{"formula": "(10-13)-oriented Sr3BO3P surface", "sg": "P63/mmc, No. 194", "xc": "r2SCAN+rVV10", "remark": "may be polar", "surface energy γ [J/m²]": 1.05}
{"formula": "hexagonal GeSb4Te7", "sg": "P-3m1", "xc": "HSE06", "computed band gap [eV]": 0.55, "experimental value": "GeSb4Te7 (amorphous): optical gap = 0.5 eV (film, optical transmission)"}
{"formula": "Nb2Fe3Al", "sg": "P63/mmc", "case": "(10-13) surface", "xc": "r2SCAN", "surface energy γ [J/m²]": 2.64}
{"formula": "BeCdSn2P4", "sg": "I-4", "xc": "HSE06 with spin-orbit coupling where it matters, averaged at 300 K, over all directions", "⟨m_h*⟩ (HSE06) [m_e]": 0.42}